First-principles data

amorphous InGaZnO4 with 6.9 OH per nm², band of the skeletal bend at N bonded to two C and Si (mixed with the skeletal bend at Si bonded to two C, N and O; one mode per cell) at the reacting site before the step O-H* + O-SiMe2(NMe2)* → (O)2SiMe2* + HNMe2 (earlier: SiMe2(NMe2)2 binds at O-H and loses NMe2 as HNMe2), 1.2 nm² cell
functional: DFT (PBEsol)
remark: such values missed their lab check in r2SCAN+rVV10; one small patch, and a learned potential made the glass
harmonic frequency ω: 383 cm^-1

(-111) facet of monoclinic HfO₂ hydroxylated to 2.3 terminal and 2.3 bridging OH sites per nm², band of the antisymmetric C-F stretch of CF bonded to C and two F (the lower in wavenumber of 2 such; one mode per cell) at the reacting site after the step OH* + CF3COOH → O2CCF3* + H2O, 1.3 nm² cell
functional: r2SCAN+rVV10
remark: such values missed their lab check in r2SCAN+rVV10; the product may have lower forms
harmonic frequency ω: 1133 cm^-1
harmonic wavenumber after deuteration (H → D): 1132 cm^-1

amorphous SiO2 with 4.1 OH per nm², band of the symmetric C-H stretch of CH2 bonded to C and Si (one mode per cell) at the reacting site after the step O-H* + O-Si(nPr)Cl2* → (O)2Si(nPr)Cl* + HCl (earlier: Si(nPr)Cl3 binds at O-H and loses Cl as HCl), 1.5 nm² cell
functional: DFT (PBEsol)
remark: such values missed their lab check in r2SCAN+rVV10; one small patch, and a learned potential made the glass; the product may have lower forms
harmonic frequency ω: 2933 cm^-1

TiN(111) with a full next-N-site layer of O, one in three of them bearing H, band of the bend of OH bonded to three Ti (mixed with the symmetric Ti-O stretch of O bonded to three Ti; the higher in wavenumber of 2 such; 3 modes per cell), 0.9 nm² cell
functional: r2SCAN+rVV10
remark: such values missed their lab check in r2SCAN+rVV10; an idealized termination
intensity-weighted mean harmonic frequency: 672 cm^-1
harmonic wavenumber after deuteration (H → D): 593 cm^-1

H-terminated 4H-SiC(0001) (one H per surface Si atom), band of the Si-H stretch of SiH bonded to three C (5 modes per cell) at the reacting site before the step Si-H* + Hf(NMe2)4 → Si-Hf(NMe2)3* + HNMe2, 1.0 nm² cell
functional: r2SCAN+rVV10
intensity-weighted mean harmonic frequency: 2185 cm^-1
band position with Morse anharmonic correction: 2110 cm^-1
harmonic wavenumber after deuteration (H → D): 1572 cm^-1

Si(100)-(2×1), with one H on each dimer atom, band of the skeletal bend at N bonded to two C and Hf (mixed with the skeletal bend at Hf bonded to three N and Si; the 2nd highest in wavenumber of 3 such; one mode per cell) at the reacting site after the step Si-H* + Hf(NEt2)4 → Si-Hf(NEt2)3* + HNEt2, 1.2 nm² cell
functional: r2SCAN+rVV10
remark: the product may have lower forms
harmonic frequency ω: 479 cm^-1
harmonic wavenumber after deuteration (H → D): 426 cm^-1

zincblende GaP [No. 216], cadmium at the gallium position neighboring silicon at the gallium position (Cd_Ga–Si_Ga), charge 0, Cs symmetry, local vibrational mode: the highest of 3, mainly a stretch of P-Si
functional: RPBE at r2SCAN's lattice
vibrational wavenumber in the harmonic approximation using a cell with 64 sites and a single k point: 477 cm^-1

β-phase Si₃N₄ (0001) surface with areal densities of 6.0 NH₂/nm² and 6.0 NH/nm², band of the Si-N stretch of NH2 bonded to Si (2 modes per cell) at the reacting site after the step N-H* + Mo(NtBu)2(NMe2)2 → N-Mo(NtBu)2(NMe2)* + HNMe2, 1.5 nm² cell
functional: rev-vdW-DF2
remark: such values missed their lab check in r2SCAN+rVV10; the product may have lower forms
intensity-weighted mean harmonic frequency: 821 cm^-1